Computed values

Formula	Symmetry	Functional	Remark	top zone-centre optical mode [cm^-1]
RuPd8	I4/mmm	PBEsol	without LO-TO splitting	207
InRhNbLi	F-43m	PBEsol	without LO-TO splitting	414
Al6Fe5	Immm	EAM (force field)	without LO-TO splitting	300
Pb2NiIr2Ti3Si	Amm2	SevenNet-l3i5 (machine-learned potential)	without LO-TO splitting	330
C2H7N3O2	P-1	r²SCAN+D3(BJ)	without LO-TO splitting	3302
PbNi6Ti	P4/mmm	HSE06	without LO-TO splitting	280
Al4Mn3	Immm	MACE-MPA-0 (machine-learned potential)	without LO-TO splitting	426
HgAu4Hf	C2/m	MACE-MPA-0 (machine-learned potential)	doubtful: it relaxed to a cell whose proportions differ from the given one's by over 8%; without LO-TO splitting	142